First-principles data

Compound & System & Functional & Remark & Result \\
\hline
wurtzite Al0.75Sc0.25N in which Be replaces 8.33% of the cations and O replaces 8.33% of the anions & stress-free, one quasi-random Al32Sc12Be4N44O4 cell, lowest unconstrained path found for polarization reversal in 48 formula units & r2SCAN+rVV10 & not checked against measurements & ΔEsw (switching barrier) 65.6 meV per formula unit \\
wurtzite GaN with 16.7% Zn and 16.7% Hf on the cation sublattice & (0001) film at 0% biaxial strain, one quasi-random Ga32Zn8Hf8N48 cell, uniform polarization reversal through the layered hexagonal structure & HSE06 on r2SCAN+rVV10 geometries & not checked against measurements & ΔEsw (switching barrier) 381.2 meV per formula unit \\
Nd-doped wurtzite GaN with Nd on 25% of cation sites & stress-free, one quasi-random Ga36Nd12N48 cell, uniform polarization reversal through the layered hexagonal structure & HSE06 on r2SCAN+rVV10 geometries & not checked against measurements & ΔEsw (switching barrier) 360.3 meV per formula unit \\
vacancy-compensated La-doped Pca2₁ ZrO2, La on 6.25% of cation sites and vacancies on 1.56% of O sites & (111) film at -2% biaxial strain, one quasi-random Zr30La2O63 cell, lowest unconstrained path found for polarization reversal in 32 formula units & r2SCAN meta-GGA & not checked against measurements & ΔEsw (switching barrier) 29.4 meV per formula unit \\
cation-codoped polar orthorhombic ZrO2 containing Y (9.38% of cation sites) and V (9.38% of cation sites) & stress-free, one quasi-random Zr26Y3V3O64 cell, uniform polarization reversal with the polar and spacer layers swapping roles & DFT (PBEsol) & not checked against measurements; the polar phase is strongly distorted & ΔEsw (switching barrier) 23.0 meV per formula unit; ΔE between final and initial polarization states, E_final − E_initial, with dopants kept on their original sites 11.5 meV per formula unit; spontaneous polarisation along c, taken as half the switched charge 41.4 μC/cm² \\
wurtzite ZnO with 8.33% Li and 8.33% Al on the cation sublattice & stress-free, one quasi-random Zn40Li4Al4O48 cell, lowest unconstrained path found for polarization reversal in 48 formula units & DFT (PBEsol) & not checked against measurements & ΔEsw (switching barrier) 44.0 meV per formula unit \\
vacancy-compensated Y-doped Pca2₁ HfO2, Y on 6.25% of cation sites and vacancies on 1.56% of O sites & (001) film at +1% biaxial strain, one quasi-random Hf30Y2O63 cell, uniform polarization reversal with the polar and spacer layers swapping roles & DFT (PBEsol) & not checked against measurements & ΔEsw (switching barrier) 33.0 meV per formula unit; ΔE between final and initial polarization states, E_final − E_initial, with dopants kept on their original sites 13.7 meV per formula unit; spontaneous polarisation along c, taken as half the switched charge 46.1 μC/cm² \\
polar orthorhombic (Pca21) Hf0.25Zr0.75O2 with Sc on 6.25% of the cation sites and compensating vacancies on 1.56% of the O sites & stress-free, one quasi-random Zr23Hf7Sc2O63 cell, uniform polarization reversal with the polar and spacer layers swapping roles & DFT-LDA & not checked against measurements & ΔEsw (switching barrier) 37.5 meV per formula unit; ΔE between final and initial polarization states, E_final − E_initial, with dopants kept on their original sites 14.6 meV per formula unit; spontaneous polarisation along c, taken as half the switched charge 52.1 μC/cm² \\
wurtzite Al0.75Sc0.25N in which Ca replaces 2.08% of the cations and O replaces 2.08% of the anions & stress-free, one quasi-random Al35Sc12CaN47O cell, lowest unconstrained path found for polarization reversal in 48 formula units & DFT-LDA & not checked against measurements & ΔEsw (switching barrier) 75.6 meV per formula unit \\
wurtzite GaN with 16.7% Mg and 16.7% Hf on the cation sublattice & (0001) film at 0% biaxial strain, one quasi-random Ga32Mg8Hf8N48 cell, lowest unconstrained path found for polarization reversal in 48 formula units & HSE06 on r2SCAN+rVV10 geometries & not checked against measurements & ΔEsw (switching barrier) 82.3 meV per formula unit \\
Y-doped wurtzite AlN with Y on 33.3% of cation sites & (0001) film at 0% biaxial strain, one quasi-random Al32Y16N48 cell, uniform polarization reversal through the layered hexagonal structure & DFT (PBEsol) & not checked against measurements & ΔEsw (switching barrier) 295.8 meV per formula unit; ΔE between final and initial polarization states, E_final − E_initial, with dopants kept on their original sites 1.2 meV per formula unit \\
vacancy-compensated Sc-doped Pca2₁ Hf0.5Zr0.5O2, Sc on 12.5% of cation sites and vacancies on 3.12% of O sites & (001) film at +2% biaxial strain, one quasi-random Hf14Zr14Sc4O62 cell, uniform polarization reversal with the polar and spacer layers swapping roles & HSE06 on r2SCAN+rVV10 geometries & not checked against measurements & ΔEsw (switching barrier) 22.3 meV per formula unit \\
Sn-substituted Pca2₁ ZrO2, 6.25% of cation sites & (001) film at +2% biaxial strain, one quasi-random Zr30Sn2O64 cell, uniform polarization reversal through the tetragonal structure & DFT-LDA & not checked against measurements; the tetragonal structure is no minimum here, so the path may pass by others & ΔEsw (switching barrier) 39.4 meV per formula unit; ΔE between final and initial polarization states, E_final − E_initial, with dopants kept on their original sites 1.4 meV per formula unit; spontaneous polarisation along c, taken as half the switched charge 47.2 μC/cm² \\
Al,Si-codoped polar orthorhombic (Pca2_1) ZrO2 with Al on 6.25% and Si on 3.12% of the cation sites and compensating vacancies on 1.56% of the O sites & stress-free, one quasi-random Zr29Al2SiO63 cell, uniform polarization reversal with oxygen crossing the cation planes, through Pbcm & DFT (PBEsol) & not checked against measurements; the polar phase is strongly distorted & ΔEsw (switching barrier) 142.1 meV per formula unit; ΔE between final and initial polarization states, E_final − E_initial, with dopants kept on their original sites 16.8 meV per formula unit; spontaneous polarisation along c, taken as half the switched charge 81.8 μC/cm² \\
wurtzite AlN with 8.33% Ga and 8.33% Lu on the cation sublattice & stress-free, one quasi-random Al40Ga4Lu4N48 cell, lowest unconstrained path found for polarization reversal in 48 formula units & DFT (PBEsol) & not checked against measurements & ΔEsw (switching barrier) 84.6 meV per formula unit \\
wurtzite GaN with 8.33% Zn and 8.33% Ti on the cation sublattice & (0001) film at -2% biaxial strain, one quasi-random Ga40Zn4Ti4N48 cell, uniform polarization reversal through the layered hexagonal structure & DFT-LDA & not checked against measurements & ΔEsw (switching barrier) 577.3 meV per formula unit; ΔE between final and initial polarization states, E_final − E_initial, with dopants kept on their original sites 2.0 meV per formula unit; spontaneous polarisation along c, taken as half the switched charge 143.2 μC/cm² \\